First-principles data

| Formula | System | Theory | Equilibrium length of the product's new Si-F bond [Å] | Equilibrium length of the product's new O-C bond [Å] |
|---|---|---|---|---|
| α-cristobalite SiO2 cut along the (101) plane and hydroxylated to 4.9 Q³ Si–OH groups per nm² | etch step (*O)3SiF + CF4(g) → (*O)2SiF2 + *OCF3 (CF4 breaking the Si-O back bond), cell area 1.63 nm² | r2SCAN+rVV10 | 1.56 | 1.35 |